First-principles data

[r2SCAN meta-GGA] La2Zn4Ga3Al (P-4m2): interband part of Im ε(ω) at a photon energy of 0.5 eV = 33, interband part of Im ε(ω) at a photon energy of 0.75 eV = 29, interband part of Im ε(ω) at a photon energy of 1 eV = 30, interband part of Im ε(ω) at a photon energy of 1.25 eV = 27, interband part of Im ε(ω) at a photon energy of 1.5 eV = 24, interband part of Im ε(ω) at a photon energy of 2 eV = 25